Computed values

Within r2SCAN on HSE06 geometries, the Sr–W complex (Sr(Hf)–W(Hf)) in m-hafnium dioxide (charge -2, spin 1, about C1 symmetry, nucleus: Hf with 7 O at 2.04 to 2.24 Å, 3.39 Å from the atom with the most spin) (remark: hardly checked against measurements for such a metal; the isotropic part lacks core polarization) is found to have an isotropic ¹⁷⁷Hf hyperfine coupling a of 8.21 MHz and an axial ¹⁷⁷Hf hyperfine coupling b (A∥ = a + 2b) of 0.21 MHz.